Formula; Symmetry; System; Theory; Density of states within about 0.4 eV of the Fermi level [states/eV per atom]
HfTiNbN3; C2; -; LDA; 0.377
Hf2TiCN2; P3m1; C-site B, 1-in-4 replacement; GGA-PBE; 0.276